Computed values

According to DFT (PBEsol), the neutral point defect V_Mn (next to 2 Co, 4 Ni and 6 Pd) in Mn-Co-Pd-Ni compound Mn2CoPd2Ni3 (space group Pmm2) (32 atoms/cell) has an electronic DOS in a window of about ±0.4 eV centered on the Fermi energy of 1.286 states/eV per atom, a spin polarisation of the electronic states near the Fermi level of 0.07 %, a net spin magnetic moment per cell of 36.94 Bohr magnetons and a largest atomic spin magnetic moment of 3.435 Bohr magnetons. At the HISS level, a sheet of Bi2Sb4SeTe8 (remark: doubtful) shows an ionization energy of 5.59 eV. At the DFT (PBEsol) level, Ga substituting for Ge (site 6 of 7) in Ge7S2Se2Te3 (space group Cm) (1 in 28) shows a substitution energy E_sub of -0.02 eV. At the optPBE-vdW level, the Pu-Pt compound Pu2Pt (space group Pnma) shows an electronic DOS in a window of about ±0.4 eV centered on the Fermi energy of 3.390 states/eV per atom, a spin polarisation of the electronic states near the Fermi level of 80.24 % and a largest atomic spin magnetic moment of 5.451 Bohr magnetons. According to r2SCAN meta-GGA, the point defect Al_Ga in Ag2Ga2SSe3 (space group C2) (1 out of 8) has a substitution energy E_sub of -0.87 eV. At the r2SCAN meta-GGA level, the neutral point defect K_i in CsK2Cu3Sb2 (cesium potassium copper antimonide) (space group R-3m) (32-atom host supercell, chemical potentials taken from the elemental phases) (remark: doubtful) shows a formation energy E_f of 0.67 eV. According to r2SCAN meta-GGA, TiNi3Al4 (space group I4/mmm) has a heat of formation of -0.54 eV/atom. At the sX-LDA level, TlAlPo2 (space group I4/mcm) shows a calculated VBM–CBM gap of 0.41 eV.